Calculated properties

Task: estimate the binary-encounter-Bethe (BEB) theory on Hartree-Fock orbitals with an ωB97M-V threshold result for gaseous Sn(Me-amd)2 (name: bis(N,N'-dimethylacetamidinato)tin) (remark: not checked against measurements).
Answer: σ_ion (total, electron impact, 50 eV) 31.0 Å², σ_ion (total, electron impact, 70 eV) 32.8 Å², σ_ion (total, electron impact, 100 eV) 31.8 Å², σ_ion (total, electron impact, 200 eV) 25.2 Å², σ_ion (total, electron impact, 500 eV) 14.7 Å² and σ_ion (total, electron impact, 1000 eV) 8.91 Å²

Q: What does binary-encounter-Bethe (BEB) theory on G0W0 levels//ωB97X-D3(BJ) give for gaseous Al(NMe3) (name: (trimethylamine)aluminium) (remark: not checked against measurements)?
A: The σ_ion (total, electron impact, 50 eV) is 16.5 Å², the σ_ion (total, electron impact, 70 eV) is 16.4 Å², the σ_ion (total, electron impact, 100 eV) is 15.3 Å², the σ_ion (total, electron impact, 200 eV) is 11.5 Å², the σ_ion (total, electron impact, 500 eV) is 6.52 Å² and the σ_ion (total, electron impact, 1000 eV) is 3.90 Å².

Q: What does binary-encounter-Bethe (BEB) theory on G0W0 levels//ωB97X-D3(BJ) give for gaseous Cu(nacnac)(NH3) (name: ammine(N,N'-dimethyl-2,4-pentanediiminato)copper) (remark: not checked against measurements)?
A: The σ_ion (total, electron impact, 50 eV) is 31.8 Å², the σ_ion (total, electron impact, 70 eV) is 33.8 Å², the σ_ion (total, electron impact, 100 eV) is 33.3 Å², the σ_ion (total, electron impact, 200 eV) is 27.5 Å², the σ_ion (total, electron impact, 500 eV) is 17.0 Å² and the σ_ion (total, electron impact, 1000 eV) is 10.6 Å².